Computed values

When Mg2CdZnO4 in P4/mmm is calculated with MACE-MPA-0 (machine-learned potential), the formation energy is -1.96 eV per atom.

When AlB₃N₂Sb₂ in No. 8 is calculated with TPSS (remark: doubtful: it includes the strain energy of another functional's geometry), the formation energy is 0.16 eV per atom.

When Gd₄PtGa₁₂ in No. 229 is calculated with PBE+U, the formation energy is -0.61 eV per atom.

When InGa₂AlSb₄ in No. 160 is calculated with r²SCAN, the formation energy is -0.23 eV per atom.

We ran DFT-LDA on dolomite-type MgCdC2O6 in R-3 and found that its formation energy is -1.91 eV per atom.

When Sn3Ge6Si in R3m is calculated with PET-OMAD-S (machine-learned potential), the formation energy is 0.06 eV per atom.

We ran GGA-PBEsol on Ti₃MoN₂ in No. 44 (remark: doubtful: it includes the strain energy of another functional's geometry) and found that its formation energy is -1.22 eV per atom.

We ran PBE+U on Mn₃As₄O₆F₆ in No. 217 and found that its formation energy is -2.22 eV per atom.